We ran hybrid DFT (HSE06) on SnCd2ZnO4 [Imma, orthorhombic] and found that its calculated band gap is 0.56 eV.
When PdNiGeSi [Pmc2_1, orthorhombic] is calculated with DFT (PBEsol), the elastic Debye temperature is 401.0 K.
When Cd8SeTe7 [P-42m, tetragonal] is calculated with DFT (PBEsol), the density is 5.824 g/cm³, the mean distance to the nearest neighbour is 2.760 Å, the lattice constant a is 6.440 Å, the lattice constant c is 12.87 Å and the mean distance from the Cd site to its 4 nearest neighbours is 2.788 Å.
We ran DFT (r2SCAN) on ScZrRu2 [P4/mmm] and found that its phonon-limited resistivity at 300 K is 3.7 μΩ cm.
When MgZrZn [P4/nmm, tetragonal] ((001) in-plane biaxial strain of +3.6%, no out-of-plane cell relaxation) is calculated with DFT (r2SCAN) (remark: without LO-TO splitting), the top optical phonon is 209 cm-1.
When Bi2O2Se (bismuth oxyselenide) [I4/mmm, tetragonal] (uniaxial strain ∥ [001]: +0.5%) is calculated with DD-RSH-CAM, the calculated smallest direct gap is 2.126 eV.
We ran BEEF-vdW on Zn3S2Se [P63mc] and found that its calculated smallest direct gap is 1.480 eV.
We ran PET-MAD-S 1.6 (machine-learned potential) on InGaBAs3 [Cm, monoclinic] and found that its elastic Debye temperature is 347.7 K.